First-principles data

* TiN(100) (clean surface), MoCl5 adsorbed on a full inhibitor layer of diethyl disulfide (bound by Et2S2 → 2 C2H5S*; 2.8 per nm²), less one molecule per cell,, supercell area 1.78 nm², p_gas = 10 Pa: transition-state theory on r2SCAN+rVV10 (remark: not checked against measurements; the adsorbed precursor is ionized, so this holds only at about one per cell; with estimated vibrations) log10 of the equilibrium fractional coverage of the molecular (non-dissociated) precursor state at 400 °C, ignoring its reactions 0.0
* bare tungsten(110), MoO2Cl2 adsorbed on a full inhibitor layer of ethanol (bound by EtOH → C2H5O* + ½ H2; 6.7 per nm²), less one molecule per cell,, surface cell area 1.48 nm²: transition-state theory on optB88-vdW//r2SCAN+rVV10 (remark: not checked against measurements; it binds more strongly between the inhibitors; the adsorbed precursor is ionized, so this holds only at about one per cell; the reference layer relaxed to a lower form; with estimated vibrations) Arrhenius activation energy of molecular desorption at 400 °C 0.71 eV, log10(k_des/s⁻¹) for molecular desorption at 250 °C 9.5, log10(k_des/s⁻¹) for molecular desorption at 400 °C 11.1, log10(k_des/s⁻¹) for molecular desorption at 550 °C 12.0